Computed values

(111) surface of copper, initially bare, with 1.5 chlorine atoms added per square nanometer, recoil ejection of CuCl from the surface, kick along the outward normal to the group CuCl as a whole with ligands that it shared with its neighbours, which has 9 Cu-Cu and 2 Cl-Cu bonds to the surface and whose Cu lies 1.84 Å below the highest atom, 0.66 nm² cell at 0 K; DFT (r2SCAN); mean length of its Cu-Cu bonds to the surface (before the kick) 2.54 Å; mean length of its Cl-Cu bonds to the surface (before the kick) 2.37 Å; Cu-Cl bond length within the group (before the kick) 2.38 Å; total Bader charge of the group (before the kick) -0.42 e; Bader charge of the kicked Cu (before the kick) 0.13 e; mean Bader charge of the Cu bonded to it (before the kick) 0.03 e